DFT results

According to PET-OMat-S (machine-learned potential), Mo2RuNi intermetallic in P4/mmm has an elastic constant C44 of 159.2 GPa, a Poisson's ratio (Hill average) of 0.313, a longitudinal speed of sound in a polycrystal of 6.219 km/s, a transverse speed of sound in a polycrystal of 3.243 km/s and an elastic Debye temperature of 449.1 K. According to GGA-PBEsol, TlCdRhBr6 (thallium cadmium rhodium bromide) in P312 has a bulk modulus of 20 GPa. According to rVV10, BiSbSeTe2 in P2/m (+0.75% axial strain in the [010] direction) (remark: without LO-TO splitting) has a highest zone-center phonon of 156 cm⁻¹. According to r²SCAN, In4P2AsSb in P-4m2 has a formation energy of -0.31 eV per atom. At the r²SCAN+D4 level, SrBeSbH in P3m1 shows a lowest optical phonon at the zone centre (negative if imaginary) of 123.8 cm⁻¹, a mean electronic relative permittivity of 8.569, a long-wavelength refractive index (mean over directions) of 2.927 and a birefringence (extraordinary less ordinary index) of -0.328. According to PET-OMat-S (machine-learned potential), ordered Hf1.5Ti0.5Ge in Fmm2 has a volume of 18.8 Å³ per atom. According to GGA-PBEsol, AuInAg2 intermetallic in P4mm has a formation energy of -0.07 eV per atom. According to GGA-PBEsol, Ta3NbW2Mo2 intermetallic in Pmm2 has a density of states within about 0.2 eV of the Fermi level of 0.650 states/eV per atom, a shear modulus (Hill average) of 85.12 GPa, a Young's modulus (Hill average) of 229.5 GPa, a Poisson's ratio (Hill average) of 0.348, a longitudinal speed of sound in a polycrystal of 4.910 km/s and a transverse speed of sound in a polycrystal of 2.371 km/s.